Q: What does harmonic transition-state theory on RPBE//rev-vdW-DF2 give for Ti(C₂H₅)I₃* → TiI₃* + C₂H₅* on Al-terminated γ-TiAl(110) (remark: may include the slab's own magnetism)?
A: The log10(kf/s⁻¹) at 200 °C is 9.6, the log10(kf/s⁻¹) at 300 °C is 10.3, the log10(kf/s⁻¹) at 400 °C is 10.7 and the lg(k_rev/s⁻¹) at 300 °C, site-normalised, unit coverages is 7.5.

Q: What does HSE06 give for a vacancy of S in free-standing monolayer PdS2 (pentagonal) (remark: such sites, shapes and spins missed their lab check)?
A: The net magnetic moment from spin at q = +1 is 1 Bohr magnetons, the net magnetic moment from spin at q = 0 is 0.0 Bohr magnetons, the net magnetic moment from spin at q = -1 is 1 Bohr magnetons and the net magnetic moment from spin at q = -2 is 0.0 Bohr magnetons.